compound	symmetry	system	functional	result
4H-carborundum	P6$_{3}$mc, hexagonal	(P$_{\mathrm{C}}$ + Be$_{\mathrm{Si}}$) complex, 4H polytype, charge 0, spin 1/2, on the hexagonal site of Si and the quasi-cubic site of C, about C1 symmetry, nucleus: C with 1 Be at 1.85 Å and 3 Si at 1.86 to 1.88 Å, 2.91 Å from the atom with the most spin	PBEsol on HSE06 geometries	A$_{iso}$(¹³C) 20.8 MHz; axial component b of the carbon-13 hyperfine tensor (A∥ = a + 2b) 13.1 MHz; atomic spin population (Voronoi partitioning) 0.133 electrons
cubic diamond (carbon)	-	Fe$_{\mathrm{C}}$ defect, charge +1, spin 1/2, about D2d symmetry, nucleus: C with 4 C at 1.54 to 1.55 Å, 2.96 Å from the atom with the most spin, mean of 12 alike	HSE06	A$_{iso}$(¹³C) -1.29 MHz; axial component b of the carbon-13 hyperfine tensor (A∥ = a + 2b) 0.94 MHz; atomic spin population (Voronoi partitioning) -0.001 electrons; site-projected net spin of p character (PAW sphere) -0.001 electrons